Computed values

Within SevenNet-0 (machine-learned potential), a neutral vacancy on the F sublattice in lithium fluoride (LiF) (I4/mmm) (32-atom supercell at -1.6% equibiaxial strain parallel to (001), F-rich growth conditions) is found to have a defect formation energy of 5.82 eV.
A neutral Rh-on-Cu antisite (next to 6 Cu, 4 Pt and 2 Rh) in RhPt2Cu5 (I4/mmm) (32-atom cell, from the pure elements) was studied in DFT-r2SCAN, where its defect formation energy equals 0.22 eV.
Within vdW-DF2, a neutral Ba-on-Ca antisite in CaBa7 (Fm-3m) (32-atom host supercell, Ba-rich regime) (remark: doubtful: it includes the strain energy of another functional's geometry) is found to have a defect formation energy of 0.05 eV.
Within DFT-PBEsol, a neutral vacancy on the O sublattice in Gd2SrO4 (Fd-3m) (28-atom supercell, elemental reference states) is found to have a defect formation energy of 6.29 eV.